| Formula | Space group | Method | Minimum distance from Y to any other atom [Å] |
|---|---|---|---|
| YLaO3 | P2_1/m | r²SCAN | 2.147 |